DFT results

bare Cu(100) surface, recoil ejection of Cu from the surface, outermost Cu atom (8 Cu–Cu bonds to the surface) given a recoil energy of 5.133 eV along the outward normal, 1.01 nm² cell, 0 K, single trajectory
functional: r2SCAN molecular dynamics
remark: may be off, as the trajectory didn't conserve energy well
magnetic moment within the Cu's atomic spheres (at 14.52 fs): 0.00 μB
magnetic moment within the Cu's atomic spheres (at 26.84 fs): 0.00 μB
magnetic moment within the Cu's atomic spheres (at 43.21 fs): 0.00 μB
magnetic moment within the Cu's atomic spheres (at 61.96 fs): 0.00 μB
magnetic moment within the Cu's atomic spheres (at 80.26 fs): 0.00 μB
magnetic moment within the Cu's atomic spheres (at 106.56 fs): 0.00 μB